IrLa(101̄0) in P6₃/mmc, 15.4 Å thin film by DFT-PBEsol => surface energy 1.04 J/m^2
ScZr2Fe in Pnma, (110) surface, 7.7 Å film by MACE-MPA-0 (machine-learned potential) => surface energy 1.64 J/m^2
VTiO₄(110) in C222₁, 4.6 Å thin film by HSEsol (remark: doubtful: it includes the strain energy of another functional's geometry) => surface energy 0.65 J/m^2
CuAuNi₂(100) in I4̄m2, 5.5 Å thin film by DFT (LDA) (remark: doubtful: it includes the strain energy of another functional's geometry) => surface energy 2.57 J/m^2
Al₄PtIr₃(110) in P4/mmm, 10.3 Å thin film by DFT-r2SCAN => surface energy 2.15 J/m^2
Al₄Ti₂Hf(101) in I4/mmm, 12.4 Å thin film by DFT (LDA) (remark: doubtful: it includes the strain energy of another functional's geometry) => surface energy 1.95 J/m^2
Al₂CoTi(112̄0) in R3m, 4.3 Å thin film by DFT-r2SCAN => surface energy 1.54 J/m^2
InCu₃Se₄(100) in I4̄2m, 8.4 Å thin film by r2SCAN+D4 (remark: doubtful: it includes the strain energy of another functional's geometry) => surface energy 0.87 J/m^2
ordered HgSe₀.₅Te₀.₅(100) in P4̄m2, 6.7 Å thin film by DFT-PBEsol => surface energy 0.21 J/m^2
La5Ag4 in C2/m, (010) surface, 8.0 Å film by vdW-DF-cx (remark: doubtful: it includes the strain energy of another functional's geometry) => surface energy 1.12 J/m^2
Ga₃MgCa(100) in I4̄m2, 6.3 Å thin film by DFT-PBEsol (remark: doubtful: the cells may differ in a second way, such as a distortion that only some of them made, so their differences needn't come from the stated change) => surface energy 1.02 J/m^2
Nb3W4Mo in P4mm, (110) surface, 6.7 Å film by DFT-PBEsol => surface energy 3.16 J/m^2